Simulation summary

compound  space group  system  method  result
Ge0.722Si2.278N4  P63/m  configurationally random alloy  r2SCAN  average volume per atom 11 Å^3/atom
YMgScSe4  Imma  (001) surface, ending in half a plane of Mg over 2 Se, from the bulk band edges  HSE06  ionization potential 5.7 eV
Sb2Te2S  Pnma  (011) surface, ending in Te over Sb  r²SCAN+rVV10  surface energy per unit area 0.3 J/m2
L12 SnPd3  Pm-3m  neutral missing tin atom, Sn-rich regime  r2SCAN  formation enthalpy 3.6 eV
Ag2Ga2TeSe3  C2  (110) surface, ending in Se over Ga, from the bulk band edges  r²SCAN+rVV10  ionization potential 5.7 eV
rhombohedral LiHF2  R-3m  (11-20) surface, outermost layer LiHF2, subsurface LiHF2, from the bulk band edges  r2SCAN  electron affinity 0.2 eV
tetragonal FeNi4S4  I-42m  (101) surface, outermost layer a half layer of Ni, subsurface S, Ni, S and NiFe  r2SCAN  directionally averaged tensile surface stress -1.4 N/m
Cu2Hg0.75Co0.25SnS4  I-42m  random alloy  r2SCAN  mean absolute spin magnetic moment within Co atomic spheres 2.28 μB